| compound | symmetry | method | strongest Raman line [cm-1] | strongest Raman line percent of area | strongest Raman line efficiency [×10⁻⁹ per cm per sr] | total Raman efficiency [×10⁻⁹ per cm per sr] | mean electronic permittivity |
|---|---|---|---|---|---|---|---|
| barium metaniobate | Pbam | DFT (r2SCAN) | 714 | 24 | 730 | 3000 | 4.86 |